Simulation summary

0.25 ML O(hcp)/Ru(0001)-(2×2), Cl atom (bonded to H, and to Ru of the surface; donating an H bond to O) of intact adsorbed HCl, adsorbate coverage of 0.99 per nm² / r2SCAN ΔSCF on r2SCAN+rVV10 geometries (remark: not checked against measurements; at best metastable, as a reacted form is lower) / ΔBE(Cl 2p3/2) vs. Cl bonded to H in HCl(g) (adsorbate-free surface work function Φ added) -1.82 eV / Cl 2p3/2 CLS in the initial-state approximation, relative to Cl bonded to H in gas-phase HCl, after addition of the adsorbate-free slab's work function 1.59 eV / electronic relaxation part of the work-function-corrected chlorine 2p3/2 XPS shift vs. Cl attached to H in HCl vapour (Φ of the adsorbate-free surface added) -3.41 eV
uncovered (110) face of molybdenum, Cl atom (bonded to 3 Mo of the surface) of the adsorbed product of the step SiH2Cl2 → SiH2Cl* + Cl*, adsorbate coverage of 0.89 per nm² / r2SCAN ΔSCF on r2SCAN+rVV10 geometries (remark: not checked against measurements; the product may have lower forms) / ΔBE(Cl 2p3/2) vs. Cl bonded to Si in SiH2Cl2(g) (adsorbate-free surface work function Φ added) -2.42 eV / Cl 2p3/2 CLS in the initial-state approximation, relative to Cl bonded to Si in gas-phase SiH2Cl2, after addition of the adsorbate-free slab's work function 0.98 eV / electronic relaxation part of the work-function-corrected chlorine 2p3/2 XPS shift vs. Cl attached to Si in SiH2Cl2 vapour (Φ of the adsorbate-free surface added) -3.40 eV
dried amorphous SiO2, with strained, exposed Si and 1.4 free OH per nm², Cl atom (in Cl5Ta; bonded to Ta, and to Si of the surface) of reacted TaCl5 (inserted into a surface Si-O bond), coverage 0.69 per nm² / PBEsol ΔSCF on r2SCAN+rVV10 geometries (remark: not checked against measurements; one small patch, and a learned potential made the glass; the surface is metastable, as it has a lower form; other products may be lower) / Cl 2p3/2 CLS w.r.t. site-averaged Ta-bound Cl in TaCl5(g) 0.11 eV
bare monoclinic HfO2(-111), Cl atom (bonded to Ti) of intact adsorbed TiCl4, coverage 0.76 per nm² / HSE06 ΔSCF on r2SCAN+rVV10 geometries (remark: not checked against measurements) / Cl 2p3/2 core-level shift (CLS) from the line of Cl bound to Ti in gas-phase TiCl4 -1.65 eV
p(2×2)-O/Ir(111) (0.25 ML, fcc hollow), Cl atom (bonded to Mo, and to Ir of the surface; one of 2 alike) of intact adsorbed MoO2Cl2, adsorbate coverage of 0.98 per nm² / PBEsol ΔSCF on r2SCAN+rVV10 geometries (remark: not checked against measurements; a bond of the surface opens) / ΔBE(Cl 2p3/2) vs. Cl bonded to Mo in MoO2Cl2(g) (adsorbate-free surface work function Φ added) -2.41 eV
clean Si(100)-p(2×2) with buckled dimers, Cl atom (bonded to Al, and to Si of the surface; one of 2 alike) of intact adsorbed AlMeCl2, adsorbate coverage of 0.85 per nm² / PBEsol ΔSCF on r2SCAN+rVV10 geometries (remark: not checked against measurements; at best metastable, as a reacted form is lower) / core-level Cl 2p3/2 binding-energy shift (relative to Cl bonded to Al in gaseous AlMeCl2) -1.16 eV